PBEsol gives orthorhombic V5Pb (space group Cmmm) a lowest optical phonon at the zone centre (negative if imaginary) of 110.4 cm⁻¹. PBEsol gives tetragonal Ti5Rh4Al (space group P4/mmm) a formation energy of -0.7 eV/atom. LDA predicts that orthorhombic ordered In0.5Al0.5Bi (space group Pmmn) has a volume of 27 Å³/atom. LDA gives rhombohedral CsCl3 (space group R-3m) a bulk modulus of 20 GPa. LDA predicts that Pb2O3 (space group P21/c) (at 4 GPa) has a calculated smallest direct gap of 1.138 eV. optB88-vdW predicts that ScAgSi (space group P-6m2) has a calculated band gap of 0.0 eV. HSEsol gives PdNiCuSn (space group I-4m2) a density of states within about 0.2 eV of the Fermi level of 0.289 states/eV per atom and a mean Fermi velocity of 8.989 10⁵ m/s. LDA predicts that triclinic AgAl5 (space group P1) (remark: doubtful) has a density of states within about 0.2 eV of the Fermi level of 0.369 states/eV per atom.